- otherwise Cl-passivated Si(001)-(2 × 1) surface, reaction PCl3(g) → PCl2* + Cl* (dissociative adsorption) at the two atoms of one dimer (bare Si and bare Si), simulation box cross-sectional area: 2.36 nm2: r²SCAN+rVV10 outward dipole moment of the cell at the transition state relative to the unreacted surface 0.21 e Å, Hirshfeld (stockholder) charge of the reacting P atom in the transition structure 0.27 e, Hirshfeld (stockholder) charge of the reacting Cl atom in the transition structure 0.02 e, change in the cell's outward dipole (with the products adsorbed, from the surface before the step) -0.04 e Å
- hydroxylated (0001) surface of α-quartz SiO<sub>2</sub> with 9.7 geminal Si-OH groups per nm², etch step (*O)2SiF2 + CHF3(g) → (*O)SiF3 + *OCHF2 (CHF3 breaking the Si-O back bond), simulation box with 1.44 nm² in-plane area: r²SCAN+rVV10 outward dipole moment of the cell with the products adsorbed, relative to the unreacted surface -0.21 e Å